The Ti_Al–Zn_Al pair in w-aluminum nitride (charge -1, spin 1/2, about Cs symmetry, nucleus: Al with 4 N at 1.84 to 1.90 Å, 3.12 Å from the atom with the most spin, mean of 2 alike) was studied in DD-PBE0 on HSE06 geometries (remark: the isotropic part lacks core polarization), where its isotropic component of the aluminum-27 hyperfine interaction equals 6.18 MHz and its ²⁷Al anisotropic hyperfine constant b (A∥ = a + 2b) equals 0.87 MHz.
The point defect Ni_i in α-aluminum oxide (charge +1, spin 1/2, about Ci symmetry, nucleus: Al with 6 O at 1.83 to 2.03 Å, 2.81 Å from the atom with the most spin, mean of 2 alike) was studied in DD-PBE0 on HSE06 geometries (remark: the isotropic part lacks core polarization), where its isotropic component of the aluminum-27 hyperfine interaction equals -1.12 MHz and its ²⁷Al anisotropic hyperfine constant b (A∥ = a + 2b) equals 0.87 MHz.